According to DFT (PBE), BiPt (space group No. 194) (constrained to the PtSn lattice) has a calculated E_gap of 0.00 eV. Experiment gives unstrained BiPt (B8_1, P63/mmc) a band gap of 0 eV (a metal, no gap). At the r2SCAN meta-GGA level, CdPbSe2 (space group P-4m2) shows a formation energy per atom of -0.56 eV/atom. At the PET-OMAD-S (machine-learned potential) level, Nb3VFe4Sb4 (space group P-43m) shows an atomic volume of 16.7 Å3/atom. According to DFT (PBE), CdCS₃ (space group No. 167) has an atomic volume of 20.9 Å3/atom.